DFT results

r²SCAN+rVV10 predicts that CsAg3Cl6 in P1, No. 1 has a field gradient Vzz (Cs) of 5.42 ×10²¹ V/m², a field gradient's asymmetry (Cs) of 0.58, a quadrupole coupling size (Cs) of 0.450 MHz and a highest NQR line (Cs) of 0.093 MHz.